DFT results

Formula, Symmetry, Case, Theory, Remark, Result, expt.
Ga2GeTe4, I-4m2, at the lattice parameters of GeSb2Te4, DFT (PBEsol), -, "near-Fermi-level density of states (DOS, window half-width ≈ 0.2 eV) 0.653 states/eV per atom", -
NiPt2Ru, P4/mmm, -, LAK, -, "near-Fermi-level density of states (DOS, window half-width ≈ 0.2 eV) 1.481 states/eV per atom; average Fermi velocity 3.128 10⁵ m/s", -
BrHg2P, R3m, +3% biaxial strain parallel to (0001), PBE+D4, -, "near-Fermi-level density of states (DOS, window half-width ≈ 0.2 eV) 0.112 states/eV per atom", -
C4Hf4OZr, R3m, -, DFT (PBE), -, "near-Fermi-level density of states (DOS, window half-width ≈ 0.2 eV) 0.280 states/eV per atom", -
Se4SnZr, -, "atomically thin sheet, at the lattice parameters of TiSnSe4", DFT (PBEsol), -, "near-Fermi-level density of states (DOS, window half-width ≈ 0.2 eV) 0.187 states/eV per atom", -
C3Sn, Pmm2, -, revPBE+D3(BJ), -, "near-Fermi-level density of states (DOS, window half-width ≈ 0.2 eV) 0.133 states/eV per atom", -
NiPtSi2, Pmc2_1, uniaxial strain ∥ [010]: +3.6%, r2SCAN meta-GGA, -, "near-Fermi-level density of states (DOS, window half-width ≈ 0.2 eV) 0.276 states/eV per atom; E_strained − E_unstrained 10.01 meV per atom; applied uniaxial stress (σ > 0 for tension) 6.312 GPa", -
MnTe, P63/mmc, "+2.4% biaxial strain in the (0001) plane, other dimensions held", DFT-LDA, -, "near-Fermi-level density of states (DOS, window half-width ≈ 0.2 eV) 1.200 states/eV per atom; average Fermi velocity 2.363 10⁵ m/s; degree of spin polarisation around EF -31.94 %; largest local spin magnetic moment μ_spin 1.954 μ_B; E_strained − E_unstrained 10.73 meV per atom; average of the two in-plane principal stresses (tension taken as positive) 3.991 GPa", "unstrained MnTe (NiAs type, P63/mmc): ordered moment 5 μB (for Mn)"
Sb2Se3V3, P-62m, "uniaxial ε_[0001] = +2.4%, ε⊥ = 0", DFT-LDA, -, "near-Fermi-level density of states (DOS, window half-width ≈ 0.2 eV) 0.824 states/eV per atom; degree of spin polarisation around EF 56.58 %; largest local spin magnetic moment μ_spin 1.467 μ_B", -
Fe3Mn3Pt2, P-4m2, -, DFT-LDA, not the ground state, "near-Fermi-level density of states (DOS, window half-width ≈ 0.2 eV) 1.872 states/eV per atom; degree of spin polarisation around EF 8.01 %; largest local spin magnetic moment μ_spin 2.549 μ_B", -
BaNbO6PbSr, Pmmm, -, LAK, -, "near-Fermi-level density of states (DOS, window half-width ≈ 0.2 eV) 0.051 states/eV per atom", -
GeSiW, Cmcm, +2% biaxial strain parallel to (010), LAK, doubtful, "near-Fermi-level density of states (DOS, window half-width ≈ 0.2 eV) 0.092 states/eV per atom", -
As2B3GaN2, R3m, -, SCAN, -, "near-Fermi-level density of states (DOS, window half-width ≈ 0.2 eV) 0.015 states/eV per atom", -
C3Ge2Pb5, P3m1, -, DFT (PBEsol), -, "near-Fermi-level density of states (DOS, window half-width ≈ 0.2 eV) 0.278 states/eV per atom", -
Al3CoTi2, P4mm, under 5 GPa pressure, r2SCAN meta-GGA, -, "near-Fermi-level density of states (DOS, window half-width ≈ 0.2 eV) 0.713 states/eV per atom", -
half-Heusler CuMgSb, F-43m, -, WC, -, "near-Fermi-level density of states (DOS, window half-width ≈ 0.2 eV) 0.141 states/eV per atom", -
CuCoNi2Al4, Pmmm, -, PW91, -, "near-Fermi-level density of states (DOS, window half-width ≈ 0.2 eV) 0.460 states/eV per atom", -
AlC6, P6/mmm, -, DFT (PBE), -, "near-Fermi-level density of states (DOS, window half-width ≈ 0.2 eV) 0.251 states/eV per atom", -
Al2Ba3Sn2, Immm, "+2.4% biaxial strain parallel to (001), zero out-of-plane strain", r2SCAN meta-GGA, -, "near-Fermi-level density of states (DOS, window half-width ≈ 0.2 eV) 0.320 states/eV per atom; E_strained − E_unstrained 9.650 meV per atom; average of the two in-plane principal stresses (tension taken as positive) 1.818 GPa", -
dicobalt carbide, Pnnm, "[001], [010] shear strain component = +3%", DFT-LDA, -, "near-Fermi-level density of states (DOS, window half-width ≈ 0.2 eV) 0.886 states/eV per atom; E_strained − E_unstrained 2.572 meV per atom; shearing stress 3.123 GPa", -
Se4SnW, P3m1, at the lattice parameters of WSnS4, optB88-vdW, -, "near-Fermi-level density of states (DOS, window half-width ≈ 0.2 eV) 0.220 states/eV per atom", -
AgNb, P4/nmm, -1% biaxial strain parallel to (001), DFT (PBEsol), -, "near-Fermi-level density of states (DOS, window half-width ≈ 0.2 eV) 0.825 states/eV per atom; average Fermi velocity 3.944 10⁵ m/s; E_strained − E_unstrained 2.569 meV per atom; average of the two in-plane principal stresses (tension taken as positive) -2.491 GPa", -
CrMoN5Nb3, P3m1, -, r2SCAN meta-GGA, -, "near-Fermi-level density of states (DOS, window half-width ≈ 0.2 eV) 0.427 states/eV per atom", -
HfSnS4, Cmmm, -2.4% biaxial strain in the (001) plane, r2SCAN meta-GGA, -, "near-Fermi-level density of states (DOS, window half-width ≈ 0.2 eV) 0.051 states/eV per atom; E_strained − E_unstrained 11.27 meV per atom; average of the two in-plane principal stresses (tension taken as positive) -3.283 GPa", -
manganese disulphide, Pnnm, +4.5% biaxial strain parallel to (001), DFT (PBE), doubtful, "near-Fermi-level density of states (DOS, window half-width ≈ 0.2 eV) 0.299 states/eV per atom", -
ReSTe3W, P3m1, -, r²SCAN+rVV10, -, "near-Fermi-level density of states (DOS, window half-width ≈ 0.2 eV) 0.500 states/eV per atom", -
PdSeTe, P3m1, +3% biaxial strain parallel to (0001), PBE+D2, -, "near-Fermi-level density of states (DOS, window half-width ≈ 0.2 eV) 0.453 states/eV per atom", -
CGe2Si2Sn, I-4m2, -, AM05, -, "near-Fermi-level density of states (DOS, window half-width ≈ 0.2 eV) 0.262 states/eV per atom", -
NbTa5, Cmmm, at the lattice parameters of NbMo5, DFT-LDA, -, "near-Fermi-level density of states (DOS, window half-width ≈ 0.2 eV) 1.136 states/eV per atom", -
Hg2SSe, R-3m, -, DFT-LDA, -, "near-Fermi-level density of states (DOS, window half-width ≈ 0.2 eV) 0.477 states/eV per atom; average Fermi velocity 5.945 10⁵ m/s; modulus of rigidity (Hill average) 25.96 GPa; Hill Young's modulus EH 70.56 GPa; elastic modulus C11 116.4 GPa; elastic modulus C12 65.77 GPa", -
C4HfTa3, Pm-3m, -, DFT (PBE), -, "near-Fermi-level density of states (DOS, window half-width ≈ 0.2 eV) 0.286 states/eV per atom", -
platinum monosilicide, F-43m, -, DFT (PBE), -, "near-Fermi-level density of states (DOS, window half-width ≈ 0.2 eV) 0.411 states/eV per atom; average Fermi velocity 9.464 10⁵ m/s; modulus of rigidity (Hill average) 3.10 GPa; Hill Young's modulus EH 9.24 GPa; energy per atom referenced to the Pnma structure 261.7 meV per atom", -